First-principles data

When SbNO [Cc] is calculated with DSH, the calculated band gap is 4.08 eV.